polar orthorhombic HfO2 (space group Pca2_1) with 6.25% of the cations replaced by Y and 6.25% by Ta, epitaxially strained to the (001) plane of the polar phase at 0% biaxial strain, in its own lowest-energy orientation, single Hf28Y2Ta2O64 SQS / DFT (PBEsol) (remark: not checked against measurements) / smallest pseudocubic lattice constant 5.029 Å / intermediate pseudocubic lattice constant 5.053 Å / largest of the three pseudocubic cell lengths 5.235 Å
cation-anion co-doped Hf0.5Zr0.5O2 (Al on 3.12% of metal sites, H on 1.56% of anion sites) in the antipolar orthorhombic Pbca phase, fully relaxed, single Zr16Hf15AlO63H SQS / r2SCAN+rVV10 (remark: not checked against measurements) / smallest pseudocubic lattice constant 5.003 Å / intermediate pseudocubic lattice constant 5.049 Å / largest of the three pseudocubic cell lengths 5.224 Å
antipolar orthorhombic (Pbca) Hf0.5Zr0.5O2 with N on 1.56% of the anion sites and F on 1.56% of the anion sites, stress-free, one quasi-random Hf16Zr16O62NF cell / DFT (PBEsol) (remark: not checked against measurements) / smallest pseudocubic lattice constant 5.012 Å / intermediate pseudocubic lattice constant 5.068 Å / largest of the three pseudocubic cell lengths 5.233 Å
O-deficient Mg-doped monoclinic ZrO2 (P21/c), 3.12% of cations replaced by Mg, 1.56% of O sites vacant to balance the dopant and 1.56% more vacant and uncompensated, fully relaxed, single Zr31MgO62 SQS / DFT-LDA (remark: not checked against measurements) / smallest pseudocubic lattice constant 5.089 Å / intermediate pseudocubic lattice constant 5.168 Å / largest of the three pseudocubic cell lengths 5.238 Å
antipolar orthorhombic (Pbca) Hf0.5Zr0.5O2 with Al on 12.5% of the cation sites and Mo on 6.25% of the cation sites, stress-free, one quasi-random Hf13Zr13Al4Mo2O64 cell / r2SCAN meta-GGA (remark: not checked against measurements) / smallest pseudocubic lattice constant 4.985 Å / intermediate pseudocubic lattice constant 5.036 Å / largest of the three pseudocubic cell lengths 5.200 Å
barium-doped ZrO2 in the polar Pca2_1 phase, Ba on 6.25% of cation sites with compensating V_O on 3.12% of O sites, epitaxially strained to the (111) plane of the polar phase at -2% biaxial strain, in its own lowest-energy orientation, single Zr30Ba2O62 SQS / DFT-LDA (remark: not checked against measurements) / smallest pseudocubic lattice constant 4.970 Å / intermediate pseudocubic lattice constant 5.048 Å / largest of the three pseudocubic cell lengths 5.218 Å
Hf0.5Zr0.5O2:Sr,W (6.25 and 6.25 cat%, respectively) in the monoclinic P21/c phase, fully relaxed, single Hf14Zr14Sr2W2O64 SQS / DFT (PBEsol) (remark: not checked against measurements) / smallest pseudocubic lattice constant 5.141 Å / intermediate pseudocubic lattice constant 5.217 Å / largest of the three pseudocubic cell lengths 5.297 Å
monoclinic (P21/c) Hf0.5Zr0.5O2 with La on 6.25% of the cation sites and Ta on 6.25% of the cation sites, clamped to the polar phase's (001) plane at +2% biaxial strain, in its own lowest orientation, one quasi-random Hf14Zr14La2Ta2O64 cell / DFT-LDA (remark: not checked against measurements) / smallest pseudocubic lattice constant 5.121 Å / intermediate pseudocubic lattice constant 5.135 Å / largest of the three pseudocubic cell lengths 5.320 Å
antipolar Pbca Hf0.5Zr0.5O2 co-doped with 6.25% La and 3.12% Ce on the cation sublattice and charge-compensated by 1.56% vacancies on the O sublattice, fully relaxed, single Zr15Hf14La2CeO63 SQS / DFT (PBEsol) (remark: not checked against measurements) / smallest pseudocubic lattice constant 5.052 Å / intermediate pseudocubic lattice constant 5.127 Å / largest of the three pseudocubic cell lengths 5.265 Å
tetragonal P42/nmc Hf0.5Zr0.5O2 with Mg and Ta substituting 3.12% and 6.25% of the cations, respectively, fully relaxed, single Zr15Hf14Ta2MgO64 SQS / DFT-LDA (remark: not checked against measurements; the tetragonal cell is distorted, and is tetragonal only on average) / smallest pseudocubic lattice constant 5.021 Å / intermediate pseudocubic lattice constant 5.021 Å / largest of the three pseudocubic cell lengths 5.115 Å
antipolar orthorhombic Pbca HfO2 with a beryllium cation fraction of 3.12% and a compensating oxygen-vacancy concentration of 1.56% of O sites, epitaxially strained to the (111) plane of the polar phase at 0% biaxial strain, in its own lowest-energy orientation, single Hf31BeO63 SQS / r2SCAN meta-GGA (remark: not checked against measurements) / smallest pseudocubic lattice constant 5.027 Å / intermediate pseudocubic lattice constant 5.049 Å / largest of the three pseudocubic cell lengths 5.237 Å
ZrO2:Ca,Nb (6.25 and 12.5 cat%, respectively) in the monoclinic P21/c phase, fully relaxed, single Zr26Nb4Ca2O64 SQS / HSE06 hybrid DFT (remark: not checked against measurements) / smallest pseudocubic lattice constant 5.146 Å / intermediate pseudocubic lattice constant 5.197 Å / largest of the three pseudocubic cell lengths 5.314 Å
antipolar orthorhombic (Pbca) HfO2 with Nd on 6.25% of the cation sites and compensating vacancies on 1.56% of the O sites, clamped to the polar phase's (111) plane at +2% biaxial strain, in its own lowest orientation, one quasi-random Hf30Nd2O63 cell / DFT (PBEsol) (remark: not checked against measurements) / smallest pseudocubic lattice constant 5.089 Å / intermediate pseudocubic lattice constant 5.101 Å / largest of the three pseudocubic cell lengths 5.277 Å
antipolar orthorhombic (Pbca) Hf0.5Zr0.5O2 with Be on 3.12% of the cation sites and compensating vacancies on 1.56% of the O sites, clamped to the polar phase's (111) plane at -2% biaxial strain, in its own lowest orientation, one quasi-random Zr16Hf15BeO63 cell / r2SCAN+rVV10 (remark: not checked against measurements) / smallest pseudocubic lattice constant 4.985 Å / intermediate pseudocubic lattice constant 5.049 Å / largest of the three pseudocubic cell lengths 5.203 Å
antipolar orthorhombic (Pbca) Hf0.75Zr0.25O2 with La on 6.25% of the cation sites and compensating vacancies on 1.56% of the O sites, stress-free, one quasi-random Hf23Zr7La2O63 cell / r2SCAN+rVV10 (remark: not checked against measurements) / smallest pseudocubic lattice constant 5.029 Å / intermediate pseudocubic lattice constant 5.100 Å / largest of the three pseudocubic cell lengths 5.260 Å
antipolar orthorhombic Pbca ZrO2 with a lanthanum cation fraction of 6.25% and a compensating oxygen-vacancy concentration of 1.56% of O sites, epitaxially strained to the (001) plane of the polar phase at +3% biaxial strain, in its own lowest-energy orientation, single Zr30La2O63 SQS / r2SCAN meta-GGA (remark: not checked against measurements) / smallest pseudocubic lattice constant 4.959 Å / intermediate pseudocubic lattice constant 5.252 Å / largest of the three pseudocubic cell lengths 5.476 Å